With DFT (r2SCAN), we obtain for Ta at the Σ5 (210)[001] symmetric tilt grain boundary in bcc Mo (one solute atom per 0.89 nm²) (remark: not checked against measurements) an E(solute at its as-cleaved free-surface site) − E(solute on a substitutional site in bulk Mo) of 0.04 eV.